{"compound": "Al6Re", "space_group": "Cmcm", "system": "0.2 atomic percent excess aluminum", "method": "RPBE + transition-state theory with r2SCAN vibrations", "remark": "the same calculation in r2SCAN missed its lab check on diffusion in compounds; a lower path may exist", "-d ln D/d(1/kBT) at 300 °C, D being the net-transport (not tracer) diffusivity of Al along a [eV]": 1.76, "log₁₀(Da / cm² s⁻¹) for net Al transport at 100 °C (non-tracer)": -26.3, "log₁₀(Da / cm² s⁻¹) for net Al transport at 300 °C (non-tracer)": -18.1, "log₁₀(Da / cm² s⁻¹) for net Al transport at 400 °C (non-tracer)": -15.8}